{"formula": "Sn₂Pd₂SmPr₃O₁₄", "sg": "No. 25", "case": "neutral vacancy on the oxygen sublattice, O-rich limit", "xc": "r2SCAN meta-GGA", "E_f [eV]": 2.4}
{"formula": "(101) Ga₂TaLi surface", "sg": "No. 123", "xc": "GGA-PBEsol", "E_surf [J m⁻²]": 1.6}
{"formula": "Sn₂Ge₃Si₁₄", "sg": "No. 20", "xc": "r²SCAN+rVV10", "net magnetization [Bohr magnetons per atom]": 0.0}
{"formula": "TiThN₂", "sg": "No. 59", "xc": "r2SCAN meta-GGA", "volumetric mass density [g cm⁻³]": 9.49, "energy above the convex hull of competing phases [meV/atom]": 69, "cohesive energy of the solid [eV per atom]": 6.82, "D(EF) [per eV per atom]": 0.27}
{"formula": "(001) TiZr₂Te₂ surface", "sg": "No. 139", "xc": "r²SCAN+rVV10", "WF [eV]": 4.1}
{"formula": "LuNi", "sg": "Pnma", "case": "(102) surface, no spin", "xc": "r2SCAN meta-GGA", "WF [eV]": 3.4}
{"formula": "Mg₂CuLiCs₂Te₄", "sg": "No. 21", "xc": "r²SCAN+rVV10", "shear modulus of elasticity [GPa]": 15, "modulus of elasticity in tension [GPa]": 37}
{"formula": "SrGa2(SeO3)4", "sg": "P-1", "xc": "HSE06 hybrid DFT", "calculated smallest direct gap [eV]": 5.72}
{"formula": "Ga₆ZnOs₄Si", "sg": "No. 3", "xc": "r2SCAN meta-GGA", "calculated smallest direct gap [eV]": 0.82}
{"formula": "NbSe₃Br", "sg": "No. 2", "xc": "r²SCAN+rVV10", "volumetric mass density [g cm⁻³]": 5.09, "cohesive energy of the solid [eV per atom]": 4.01}
{"formula": "Co₃As", "sg": "No. 63", "xc": "r2SCAN meta-GGA", "volumetric mass density [g cm⁻³]": 9.06, "energy above the convex hull of competing phases [meV/atom]": 248, "cohesive energy of the solid [eV per atom]": 4.12, "D(EF) [per eV per atom]": 0.71}
{"formula": "Zn₄MgO₅", "sg": "No. 84", "xc": "r²SCAN+rVV10", "volumetric mass density [g cm⁻³]": 4.96, "energy above the convex hull of competing phases [meV/atom]": 62, "cohesive energy of the solid [eV per atom]": 4.14}
{"formula": "Zr₃HgPbB₄Bi", "sg": "No. 156", "xc": "r2SCAN meta-GGA", "formation energy per atom [eV per atom]": -0.7}
{"formula": "Sc₂Ca₂O₅", "sg": "No. 62", "xc": "r2SCAN meta-GGA", "hole polaron level depth (ε_pol − E_VBM) [eV]": 1.40, "hole self-trapping energy [eV]": 0.43}
{"formula": "Al₃BC₃", "sg": "No. 194", "xc": "HSE06+D3", "net magnetization [Bohr magnetons per atom]": 0.0}
{"formula": "BaSrTi2O6", "sg": "R3m", "case": "interstitial Na", "xc": "a hydrogen-like model (on r²SCAN's band mass)", "remark": "a hydrogen-like estimate", "donor ionization energy [eV]": 0.00, "trap depth of the deepest defect level, relative to the nearest band edge [eV]": 0.00}
{"formula": "V6Mo5Ru", "sg": "Immm", "case": "(011) surface", "xc": "r2SCAN meta-GGA", "WF [eV]": 3.9}
{"formula": "Zr₂HfSr₆Ge₂SiO₁₈", "sg": "No. 147", "xc": "HSE06 hybrid DFT", "calculated electronic band gap [eV]": 5.8}
{"formula": "Mo₂AgLi₅Te₃Se₄", "sg": "No. 149", "xc": "r²SCAN+rVV10", "volumetric mass density [g cm⁻³]": 5.43, "energy above the convex hull of competing phases [meV/atom]": 98, "cohesive energy of the solid [eV per atom]": 3.58}
{"formula": "InW3Te3", "sg": "P63/m", "xc": "r2SCAN meta-GGA", "net magnetization [Bohr magnetons per atom]": 0.0}
{"formula": "Al₂BeZn₅Cu₂Se₄S₆", "sg": "No. 21", "xc": "HSE06 hybrid DFT", "calculated electronic band gap [eV]": 2.9}
{"formula": "Co₂Sr₃O₆", "sg": "No. 12", "xc": "r²SCAN+U", "shear modulus of elasticity [GPa]": 56, "modulus of elasticity in tension [GPa]": 145}
{"formula": "In₃DyO₆", "sg": "No. 206", "xc": "r2SCAN meta-GGA", "average volume per atom [Å^3/atom]": 14}
{"formula": "Ba2ScCl7", "sg": "P21", "xc": "r2SCAN meta-GGA", "volumetric mass density [g cm⁻³]": 3.26, "energy above the convex hull of competing phases [meV/atom]": 10, "cohesive energy of the solid [eV per atom]": 4.46}